DFT results

*MoO2Br2 + *Si → *MoO2Br + *SiBr on Mo(110); harmonic transition-state theory on optB88-vdW//rev-vdW-DF2 (remark: the same calculation in rev-vdW-DF2 missed its lab check on barriers; a lower path, on which other bonds change too, may exist); log10 of the site-normalized forward rate constant in s⁻¹ at unit coverages, 200 °C 0.1; log10 of the site-normalized forward rate constant in s⁻¹ at unit coverages, 300 °C 2.3; log10 of the site-normalized forward rate constant in s⁻¹ at unit coverages, 400 °C 3.8; log10 of the backward rate constant in site⁻¹ s⁻¹ at 300 °C and unit coverages 8.6